Simulation summary

According to r2SCAN+rVV10, an O atom (in C4H10GaO3; bonded to 2 O) of the adsorbed product of the step O-GaEt2* + O3 → O-GaEt(CH2CH2-OOOH)* (earlier: GaEt3 binds at O-H and loses Et as C2H6) on (101) face of alpha-cristobalite SiO2 carrying 4.9 hydroxyls per square nanometre as single silanols (surface coverage 0.61 nm⁻²) (remark: the product may have lower forms) has an O-O bond length (min) of 1.43 Å, a maximum O–O bond length of 1.44 Å and a height along the surface normal, measured from the adsorbate-free slab's topmost heavy atom of 2.3 Å.